crystal  space group  functional  Seebeck tensor component S$_{aa}$ at 900 K without doping [uV/K]  undoped thermopower at 900 K with ∇T along b [uV/K]  thermoelectric power of the undoped crystal parallel to the c axis at 900 K [uV/K]
InAgS$_{2}$  #33  HSE06 with spin–orbit coupling  -672  -723  -720